DFT results

With r²SCAN+rVV10, we obtain for Ru(EtCp)2 adsorbed on bare rutile SnO2(110) (molecular adsorption, coverage 0.78 nm⁻²) (remark: not checked against measurements; depends on the slab's thickness) an electronic adsorption energy ΔE_ads, exothermic negative of -1.75 eV. Calculations on SiMe3Cl adsorbed on amorphous SiO2 with 4.1 F per nm² (molecular adsorption, coverage 0.69 nm⁻²) with ωB97M-V//r²SCAN+rVV10 (remark: not checked against measurements; one small patch, and a learned potential made the glass; the surface is metastable, as it has a lower form) yield an electronic adsorption energy ΔE_ads, exothermic negative of -0.58 eV. With r²SCAN+rVV10, we obtain for NH2 adsorbed on the bare (110) facet of W (molecular adsorption, coverage 0.88 nm⁻²) (remark: this method missed its lab check; at best metastable, as a reacted form is lower in r2SCAN+rVV10) an electronic adsorption energy ΔE_ads, exothermic negative of -3.91 eV. With RPBE//rev-vdW-DF2, we obtain for Rh(hfac)(CO)2 adsorbed on Rh(211) (hfac: hexafluoroacetylacetonate) (remark: the same calculation in rev-vdW-DF2 missed its lab check) an adsorbate binding energy (negative = attractive) of -1.36 eV and a formation energy referenced to solid Rh and gas-phase CH4, H2O, HF and H2 of 14.18 eV.